[BEEF-vdW] Ba₂CuZn in P6₃/mmc: density of states within about 0.2 eV of the Fermi energy = 0.850 states/eV per atom
[BEEF-vdW] BaIr in Pnma: density of states within about 0.4 eV of the Fermi energy = 0.639 states/eV per atom
[HISS+SOC] (0 1 0) SrPt₂InSb surface in P2₁/m, 9.0 Å slab: E_vac − EF = 3.93 eV
[r²SCAN] PdAl₂ in Fm-3m, lead dopant on a palladium site, 1 out of 16: substitution energy = 2.61 eV
[PET-MAD-S 1.6 (machine-learned potential)] La₂YSc in Cm, neutral scandium monovacancy, relative to the pure elements, supercell of 36 atoms: energy of formation = 1.11 eV
[rVV10] Sc₂O₂ClBr in Pmm2, nanosheet, 2-layer-thick film: cleavage energy Ecl = 0.27 J/m^2
[PBEsol] La₈As₃PSe₄ in R-3m, bromine dopant on a selenium site (site 1 of 2), 1 out of 8: density of states within about 0.4 eV of the Fermi energy = 0.449 states/eV per atom
[r²SCAN] Rh₈Pd in I4/mmm, neutral boron at an interstitial site, 27-atom supercell, Rh-rich conditions: energy of formation = -0.17 eV